Computed values

[r2SCAN+rVV10] free-standing (0001) film of 9 cation layers cut from layered hexagonal (P63/mmc) AlN, indexed on a 3.3 × 3.3 × 4.1 Å cell, bare (remark: not checked against measurements): surface stress along the 3.29 Å cell edge (tensile positive) = 4.58 N/m, surface stress perpendicular to the 3.29 Å cell edge (tensile positive) = 4.58 N/m, magnitude of the surface shear stress along the 3.29 Å cell edge = 0.00 N/m